First-principles data

Calculations on a Zn atom (bonded to 4 O; 3.31 Å from the defect) at interstitial H (charge -1; as a hydroxyl; nearest metals Ga at 2.5 Å, Ga at 2.7 Å, In at 2.7 Å, Ga at 3.3 Å and Zn at 3.3 Å) in low-density a-InGaZnO4 model with ρ = 5.24 g·cm⁻³ with LAK on r2SCAN geometries (remark: such values missed their lab check; a learned potential made the glass; metals trap two of the electrons, and in HSE06 such forms are almost never as stable as charge +1; includes a lasting rearrangement of the glass) yield a C_Q(⁶⁷Zn) of 21.1 MHz.